Computed values

CSi7 (P-4m2) by DFT-PBEsol -> volume per atom 17.2 Å³ per atom
Mg2TiGa (P4/mmm) by DFT-PBEsol -> volume per atom 17.5 Å³ per atom
YSBr (Pmmn, orthorhombic) by rVV10 -> volume per atom 29.2 Å³ per atom
VMnFeSn intermetallic (F$\bar{4}$3m, cubic) by PET-OMat-S (machine-learned potential) -> volume per atom 13.3 Å³ per atom
MgGeP$_{2}$O$_{8}$ (C2/m, monoclinic), +2% uniaxial strain along [001] by r2SCAN-L -> volume per atom 10.6 Å³ per atom
AcBaO₂I (I4mm, No. 107) by BEEF-vdW -> volume per atom 28.5 Å³ per atom
CsNaPH (P3m1, trigonal), at 3 GPa by MACE-MPA-0+D3(BJ) (machine-learned potential) -> volume per atom 22.2 Å³ per atom
Zr$_{2}$VRh intermetallic (P4/mmm, tetragonal) by optPBE-vdW -> volume per atom 18.0 Å³ per atom